Q: What does r²SCAN+rVV10 give for the reaction Nb-O + HCl → Nb-Cl + H-O of one molecule with one Nb-O bond in a-Nb2O5 (one bond chosen for product stability, 1.87 Å long, coordination 5 O at the attacked Nb and 2 Nb at the leaving O, angle at that O 111°) (remark: a learned potential made the glass; the molecule splits at another bond first; the attacked bond doesn't fully break)?
A: The calculated gap of the cell at Γ (in the product) is 2.93 eV.

Task: estimate the PBE0-D3(BJ) on r²SCAN+rVV10 geometries result for the reaction In-O + H2S → In-SH + H-O of one molecule with one In-O bond in a-InGaZnO4 (at one 2.23 Å bond picked for a low transition state, with the attacked In bonded to 6 O, and the leaving O to 1 Ga, 2 Zn and 1 In at angles of 95°, 123° and 126° to the bond) (remark: a learned potential made the glass; the molecule falls apart with no barrier).
Answer: calculated gap of the cell at Γ (in the product) 3.19 eV

Q: What does PBE0-D3(BJ) on r²SCAN+rVV10 geometries give for the reaction Sr-O + HF → Sr-F + H-O of one molecule with one Sr-O bond in a-SrTiO3 (for cleavage of one typical Sr–O bond of length 2.66 Å, Sr center bound to 6 O, departing O bound to 1 Ti and 3 Sr, angles at O of 96°, 98° and 107° to the bond) (remark: a learned potential made the glass; the molecule falls apart with no barrier)?
A: The calculated gap of the cell at Γ (in the product) is 5.21 eV.

Task: estimate the r²SCAN+rVV10 result for the reaction Sn-O + H2O → Sn-OH + H-O of one molecule with one Sn-O bond in amorphous SnO2 (at one 1.93 Å bond picked for a low transition state, with the attacked Sn bonded to 5 O, and the leaving O to 2 Sn at an angle of 128° to the bond) (remark: a learned potential made the glass).
Answer: calculated gap of the cell at Γ (before the molecule comes) 1.21 eV and calculated gap of the cell at Γ (with the molecule beside it, before it reacts) 1.29 eV

Q: What does PBE0-D3(BJ) on r²SCAN+rVV10 geometries give for the reaction Si-O + HCl → Si-Cl + H-O of one molecule with one Si-O bond in bond-switching model of amorphous SiO2 at normal density (one site chosen for a low-lying TS, d(Si–O) = 1.62 Å, ∠Si–O–Si = 122°, 4 O on the attacked Si, 2 Si on the leaving O) (remark: the glass is a bond-switching model)?
A: The calculated gap of the cell at Γ (before the molecule comes) is 8.31 eV and the calculated gap of the cell at Γ (with the molecule beside it, before it reacts) is 7.78 eV.

Task: estimate the PBE0-D3(BJ) on r²SCAN+rVV10 geometries result for the reaction As-Se + H2 → As-H + H-Se of one molecule with one As-Se bond in a-As2Se3 (for one representative 2.45 Å As–Se bond, attacked As coordinated by 3 Se, leaving Se by 2 As, As–Se–As angle 85°) (remark: a learned potential made the glass).
Answer: calculated gap of the cell at Γ (before the molecule comes) 2.62 eV, calculated gap of the cell at Γ (with the molecule beside it, before it reacts) 2.63 eV, calculated gap of the cell at Γ (at the transition state) 2.21 eV and calculated gap of the cell at Γ (in the product) 2.57 eV

Q: What does PBE0-D3(BJ) on r²SCAN+rVV10 geometries give for the reaction Si-O + HCl → Si-Cl + H-O of one molecule with one Si-O bond in amorphous SiOCN with 11% H (modelled as Si40O40N18C10H14) (at one 1.6 Å bond picked as typical, with the attacked Si bonded to 4 O, and the leaving O to 2 Si at an angle of 142° to the bond) (remark: the glass is a bond-switching model; the attacked bond doesn't fully break)?
A: The calculated gap of the cell at Γ (at the transition state) is 6.57 eV and the calculated gap of the cell at Γ (in the product) is 6.59 eV.

Task: estimate the PBE0-D3(BJ) on r²SCAN+rVV10 geometries result for the reaction Mg-O + NH3 → Mg-NH2 + H-O of one molecule with one Mg-O bond in a-CaMgSi2O6 (at one 2.01 Å bond picked for a low transition state, with the attacked Mg bonded to 4 O, and the leaving O to 1 Si, 2 Mg and 1 Ca at angles of 87°, 113° and 126° to the bond) (remark: a learned potential made the glass).
Answer: calculated gap of the cell at Γ (before the molecule comes) 6.59 eV, calculated gap of the cell at Γ (with the molecule beside it, before it reacts) 6.60 eV, calculated gap of the cell at Γ (at the transition state) 6.16 eV and calculated gap of the cell at Γ (in the product) 5.43 eV

Q: What does PBE0-D3(BJ) on r²SCAN+rVV10 geometries give for the reaction Si-Si + CH3OH → Si-OCH3 + H-Si of one molecule with one Si-Si bond in a-Si:H supercell of composition H12Si108 (hydrogen atomic fraction 10%) (scission of a representative 2.38 Å Si–Si bond, attacked end attached to 4 Si, leaving end to 4 Si at 96°, 110° and 131° relative to the scissile bond) (remark: a learned potential made the glass; the highest of 2 saddles)?
A: The calculated gap of the cell at Γ (at the transition state) is 2.08 eV.

Task: estimate the PBE0-D3(BJ) on r²SCAN+rVV10 geometries result for the reaction Ge-Se + NH3 → Ge-NH2 + H-Se of one molecule with one Ge-Se bond in a-GeSe2 (for one representative 2.35 Å Ge–Se bond, attacked Ge coordinated by 4 Se, leaving Se by 2 Ge, Ge–Se–Ge angle 107°) (remark: a learned potential made the glass).
Answer: calculated gap of the cell at Γ (before the molecule comes) 2.25 eV, calculated gap of the cell at Γ (with the molecule beside it, before it reacts) 2.29 eV and calculated gap of the cell at Γ (in the product) 2.45 eV

Task: estimate the PBE0-D3(BJ) on r²SCAN+rVV10 geometries result for the reaction Si-N + HBr → Si-Br + H-N of one molecule with one Si-N bond in a-Hf2Si2O5N2 (at one 1.78 Å bond picked for a low product and as typical, with the attacked Si bonded to 3 O and 1 N, and the leaving N to 3 Si at angles of 116° and 120° to the bond) (remark: a learned potential made the glass).
Answer: calculated gap of the cell at Γ (before the molecule comes) 4.96 eV and calculated gap of the cell at Γ (with the molecule beside it, before it reacts) 4.96 eV

Q: What does PBE0-D3(BJ) on r²SCAN+rVV10 geometries give for the reaction Ta-N + NH3 → Ta-NH2 + H-N of one molecule with one Ta-N bond in a-Ta3N5 (one typical reaction site, bond length 2.04 Å, first shell of the attacked Ta: 6 N, of the leaving N: 4 Ta at 99°, 112° and 127° to the bond) (remark: a learned potential made the glass; the attacked bond doesn't fully break)?
A: The calculated gap of the cell at Γ (at the transition state) is 2.95 eV and the calculated gap of the cell at Γ (in the product) is 3.04 eV.